First-principles data

ordered Sc0.5Al0.5N [No. 115] / PET-MAD-S 1.6+D3(BJ) (machine-learned potential) / min. optical phonon freq. at Γ (imag. as negative) 285.2 cm⁻¹